First-principles data

C7H6FNO (P2_1/c) / r2SCAN+rVV10 / distance to the next valence band: 0.00 eV
Br2Cl4Fr2Po (I4/mmm) / r2SCAN+rVV10 / electron density of states mass: 1.6 m_e / effective density of conduction states at 300 K: 4.9e+19 per cm³ / distance to the next conduction band: 0.75 eV / hole mass: 1.7 m_e / hole density of states mass: 2.1 m_e / effective density of valence states at 300 K: 7.7e+19 per cm³
NOPa (Pnma) / DFT-r2SCAN / mean electron mass: 1.70 m_e
Ca8Mg2Pt (C2/m) / DFT-r2SCAN / nearest neighbours (Ca–Pt): 2.84 Å / nearest neighbours (Ca–Mg): 3.39 Å